Calculated properties

Compound	Symmetry	Method	Energy of mixing from InP3O9 and GaP3O9 in the Cc structure [meV/atom]
InGaP6O18	P1, No. 1	PBE	0.935